DFT results

r2SCAN meta-GGA gives Cd1 Ge2 Ho2 (P4/mbm) a Tc (μ* = 0.10, no 4f moments) of 0.00 K and a Tc (μ* = 0.16, no 4f moments) of 0.00 K.
r2SCAN meta-GGA gives ErNiGa4 (Cmcm) a Tc (μ* = 0.10, no 4f moments) of 1.2 K and a Tc (μ* = 0.16, no 4f moments) of 0.29 K.